DFT results

r2SCAN+rVV10 gives a surface Mo atom (bonded to 10 Mo, and to I of the adsorbate; 0.1 Å above the adsorbate-free surface's top heavy atom; one of 3 alike) beside intact adsorbed EtI on bare Mo(110) (coverage 0.89 per nm²) (remark: at best metastable, as a reacted form is lower) a shortest Mo-Mo bond distance of 2.67 angstrom, a longest Mo–Mo bond length of 3.16 angstrom and a Mo–I bond length to the adsorbate of 2.82 angstrom.